According to a mean-field microkinetic model on r2SCAN+rVV10//rev-vdW-DF2 (worse than guessing on published processes), an ABC thermal ALD cycle for Ru on Ru(0001) (A = Ru(dmbd)(CO)3, B = O2, C = CH3OH) (doses: 10 Pa for 2 s then 100 Pa for 10 s then 100 Pa for 10 s, with 5 s purges, dmbd: 2,3-dimethylbutadiene) (remark: this model missed its lab check; the model has no sink for the precursor's carbon, so any that stays limits growth; self-limited growth) has a net Ru atom uptake per ALD cycle at 200 °C of 1.3 atoms/nm², a net Ru atom uptake per ALD cycle at 300 °C of 2.9 atoms/nm² and a net Ru atom uptake per ALD cycle at 400 °C of 2.0 atoms/nm².